Calculated properties

When the band of the O-H stretch of hydrogen-bonded OH bonded to Si (the 3rd highest in wavenumber of 3 such; one mode per cell) at the reacting site before the step O-H* + HfCl4 → O-HfCl3* + HCl on amorphous SiO2 with 4.1 OH/nm² (A_cell = 1.5 nm²) is calculated with rev-vdW-DF2 (remark: not checked against measurements; one small patch, and a learned potential made the glass), the infrared intensity I⊥ (per cell, field perpendicular to the surface plane) is 31 km/mol. When 2D GeSe (monolayer, SnS prototype) (at +2% biaxial strain, in a form with the polar displacement turned along the zigzag axis, on the polar form's lattice) is calculated with r²SCAN+rVV10 (remark: not checked against measurements), the total energy with respect to the polar structure is 605.82 meV per 4-atom cell.